Pb₅SnTe₆ (space group P2/m), Pb_Te⁰ defect (site 4 of 4), 24-atom cell, from the pure elements by SCAN (remark: doubtful: it includes the strain energy of another functional's geometry) → defect formation enthalpy ΔHf 2.0 eV
Sc2Zn2Sn (space group P4/mbm), neutral Sc vacancy, 30-atom cell, from the pure elements by HSE (remark: doubtful: it includes the strain energy of another functional's geometry) → defect formation enthalpy ΔHf 3.1 eV
GeSiO₄ (space group P2₁/c), V_O⁰ defect (next to 1 Ge and 2 Si), 36-atom cell, from the pure elements by r²SCAN → defect formation enthalpy ΔHf 5.8 eV
KScSeTe (space group R3m), Sc_K⁰ defect, 28-atom cell, from the pure elements by GGA-PBEsol → defect formation enthalpy ΔHf 1.5 eV